First-principles data

Q: What does rev-vdW-DF2 give for the TiSi(210) slab with one Zn atom substituted at the Ti site 0.4 Å below its Si/Ti-terminated surface (b shortest, a longest axis (b < c < a))?
A: The z(Zn) − z(top atoms of clean surface) is -0.39 Å, the off-centre displacement of the zinc atom is 0.17 Å, the closest zinc–silicon contact distance is 2.48 Å, the Bader effective charge of Zn is 0.17 e and the maximum host-atom displacement Δr_max is 0.08 Å.

Q: What does rev-vdW-DF2 give for Zn on one Ti site 2.2 Å below the TiN(100) surface?
A: The z(Zn) − z(top atoms of clean surface) is -2.14 Å, the off-centre displacement of the zinc atom is 0.06 Å, the closest zinc–nitrogen contact distance is 2.13 Å, the Bader effective charge of Zn is 1.10 e and the maximum host-atom displacement Δr_max is 0.08 Å.

Task: estimate the rev-vdW-DF2 result for Zn in place of one Si atom in the top plane of the Si/Ti-terminated C54-TiSi2(131) surface (axes a < b < c).
Answer: z(Zn) − z(top atoms of clean surface) 0.38 Å, off-centre displacement of the zinc atom 0.39 Å, closest zinc–titanium contact distance 2.65 Å, closest zinc–silicon contact distance 2.68 Å, Bader effective charge of Zn -0.28 e and maximum host-atom displacement Δr_max 0.08 Å